Calculations on Br trapped at a vacancy of Ni in Ni2Si (space group Pnma) (the lowest of the inequivalent Ni sites, Br next to 9 Ni and 1 Si, one Si atom moved from its own site to a site of Ni) with r2SCAN yield a shortest Br-Ni distance of 2.25 Å, a shortest Br-Si distance of 2.93 Å and a distance of Br from the nearest ideal Si site (a vacated one) of 0.22 Å.